DFT results

At the DFT (PBEsol) level, neutral interstitial gallium in hexagonal Ga2Co3Y (P6/mmm) (36-atom cell) shows an electronic density of states near the Fermi level (within about 0.4 eV) of 1.039 states/eV per atom. At the DFT (PBEsol) level, rhombohedral ReLi2O3 (R-3c) shows an electronic density of states near the Fermi level (within about 0.4 eV) of 0.458 states/eV per atom, a spin polarization P close to the Fermi level of -0.24 % and a maximum spin magnetic moment on a single atom of 0.362 Bohr magnetons. At the r2SCAN meta-GGA level, Cl substituting for O in LaTiO3 (R-3c) (1 in 18) shows an electronic density of states near the Fermi level (within about 0.4 eV) of 0.536 states/eV per atom. At the TASK level, Ge2BiGaTe5 (R3m) shows an electronic density of states near the Fermi level (within about 0.4 eV) of 0.259 states/eV per atom. At the HSE06 hybrid DFT level, substitutional boron on the nitrogen site in cubic Zn3Ti3N (Fd-3m) (1 in 4) shows an electronic density of states near the Fermi level (within about 0.4 eV) of 0.530 states/eV per atom. According to r²SCAN+SOC, orthorhombic Cu2BaP2 (Cmme) has an electronic density of states near the Fermi level (within about 0.4 eV) of 0.352 states/eV per atom. According to r²SCAN+SOC, substitutional niobium on the tantalum site (site 1 of 4) in cubic WTa15 (Pm-3m) (1 in 30) has an electronic density of states near the Fermi level (within about 0.4 eV) of 1.231 states/eV per atom. According to r2SCAN meta-GGA, Ag substituting for Pt (next to 6 Te) in Pt2Te3 (C2/m) (1 in 12) has an electronic density of states near the Fermi level (within about 0.4 eV) of 0.387 states/eV per atom. According to vdW-DF-cx, substitutional aluminum on the scandium site (6-fold site) in rhombohedral Sc7Cl12 (R-3) (1 in 14) has an electronic density of states near the Fermi level (within about 0.4 eV) of 0.677 states/eV per atom. At the r2SCAN meta-GGA level, a neutral vacant tungsten site (site 1 of 3) in orthorhombic RuW5Ta6 (Immm) (24-atom cell) shows an electronic density of states near the Fermi level (within about 0.4 eV) of 0.650 states/eV per atom. At the DFT (PBEsol) level, orthorhombic Tl3TiTa4 (Cmmm) shows an electronic density of states near the Fermi level (within about 0.4 eV) of 0.732 states/eV per atom. According to r2SCAN meta-GGA, substitutional silicon on the gallium site in tetragonal GaRu5Ti4 (P4/mmm) (1 in 4) has an electronic density of states near the Fermi level (within about 0.4 eV) of 0.239 states/eV per atom. At the DFT (PBEsol) level, orthorhombic Co4Er4BC3 (Fmmm) shows an electronic density of states near the Fermi level (within about 0.4 eV) of 2.058 states/eV per atom, a spin polarization P close to the Fermi level of -73.67 % and a maximum spin magnetic moment on a single atom of 2.671 Bohr magnetons. At the r2SCAN meta-GGA level, a neutral Cu-on-As antisite (4-fold site) in Ca2AgCu4As3 (P-4m2) (30-atom cell) shows an electronic density of states near the Fermi level (within about 0.4 eV) of 0.279 states/eV per atom. At the HSE06 hybrid DFT level, tetragonal AlFeMn (P4/nmm) shows an electronic density of states near the Fermi level (within about 0.4 eV) of 0.425 states/eV per atom, a spin polarization P close to the Fermi level of -42.09 % and a maximum spin magnetic moment on a single atom of 3.897 Bohr magnetons. At the MS-B86bl level, substitutional strontium on the calcium site in tetragonal BiPd6Ca (P4/mmm) (1 in 4) shows an electronic density of states near the Fermi level (within about 0.4 eV) of 0.566 states/eV per atom.